Computed values

Q: What does r2SCAN give for the (110) surface of monoclinic BiNbO4 (bismuth niobate) (P2/c, no. 13)?
A: The E_surf is 0.6 J/m².

Q: What does r2SCAN give for orthorhombic BeSi4O9 (Ccc2, no. 37)?
A: The net magnetic moment μ is 0.0 μ_B/atom.

Task: estimate the r2SCAN result for ThSiC2 (P21/c).
Answer: formation energy per atom -0.1 eV/atom

Task: estimate the r2SCAN result for monoclinic Cu2MgHfO4 (P2/m, no. 10).
Answer: calculated band-gap energy 2.3 eV

Q: What does r2SCAN give for the (101) surface of Ti4InAlN2 (Pmmn)?
A: The E_surf is 1.7 J/m².

Q: What does r2SCAN give for monoclinic Na2SnSe2S (C2/m, no. 12)?
A: The net magnetic moment μ is 0.0 μ_B/atom.

Task: estimate the r2SCAN result for monoclinic AgNi2O4(11-2) (P2/m, no. 10).
Answer: E_surf 0.6 J/m²

Q: What does r2SCAN give for tetragonal BeZnAl2As2Te2 (P-421m, no. 113)?
A: The V/N is 24 A^3/atom.